DFT results

rev-vdW-DF2 predicts that atomic F on the Mo/Si-terminated tetragonal MoSi2(110) surface (1.9 F atoms/nm², most stable site) has an imaginary vibrational frequency of F in the fixed host (lowest of three modes) of 11 cm⁻¹, a vibrational frequency of F in the fixed host (middle of three modes) of 51 cm⁻¹ and a vibrational frequency of F in the fixed host (highest of three modes) of 496 cm⁻¹.